Q: What does r²SCAN give for SrScAu2Ga2 (P-3m1, trigonal)?
A: The electric field gradient Vzz at Au is 29.7 ×10²¹ V/m², the (Vxx − Vyy)/Vzz at the Au site is 0.00, the Au quadrupolar coupling constant CQ (absolute value) is 393 MHz and the frequency of the uppermost Au NQR line is 196 MHz.

Q: What does r²SCAN give for CoPt2Zn8 (Immm)?
A: The electric field gradient Vzz at Co is -1.68 ×10²¹ V/m², the (Vxx − Vyy)/Vzz at the Co site is 0.23, the Co quadrupolar coupling constant CQ (absolute value) is 17.1 MHz, the frequency of the uppermost Co NQR line is 3.65 MHz, the electric field gradient Vzz at Pt is 16.4 ×10²¹ V/m² and the (Vxx − Vyy)/Vzz at the Pt site is 0.70.

Q: What does r2SCAN+rVV10 give for ordered Hg0.25Zn0.75Te (Pmn21, orthorhombic)?
A: The electric field gradient Vzz at Hg is -2.14 ×10²¹ V/m², the (Vxx − Vyy)/Vzz at the Hg site is 0.16, the Hg quadrupolar coupling constant CQ (absolute value) is 20.0 MHz and the frequency of the uppermost Hg NQR line is 10.1 MHz.

Task: estimate the r²SCAN result for Ba2PtAg (Amm2, orthorhombic).
Answer: electric field gradient Vzz at Pt 12.4 ×10²¹ V/m² and (Vxx − Vyy)/Vzz at the Pt site 0.44

Q: What does r²SCAN give for La3PtGa3 (Imm2, orthorhombic)?
A: The electric field gradient Vzz at Pt is 36.1 ×10²¹ V/m² and the (Vxx − Vyy)/Vzz at the Pt site is 0.15.

Task: estimate the r²SCAN result for Y2Au2Sn3 (Cmcm).
Answer: electric field gradient Vzz at Au 18.5 ×10²¹ V/m², (Vxx − Vyy)/Vzz at the Au site 0.21, Au quadrupolar coupling constant CQ (absolute value) 244 MHz and frequency of the uppermost Au NQR line 123 MHz

Task: estimate the r²SCAN result for La2Rh4PtSn3 (P-4m2, tetragonal).
Answer: electric field gradient Vzz at Pt -3.89 ×10²¹ V/m² and (Vxx − Vyy)/Vzz at the Pt site 0.00

Task: estimate the r²SCAN result for LaAu2Ga2 (I4/mmm, tetragonal).
Answer: electric field gradient Vzz at La -0.31 ×10²¹ V/m², La quadrupolar coupling constant CQ (absolute value) 1.55 MHz, frequency of the uppermost La NQR line 0.333 MHz, electric field gradient Vzz at Au -3.93 ×10²¹ V/m² and (Vxx − Vyy)/Vzz at the Au site 0.00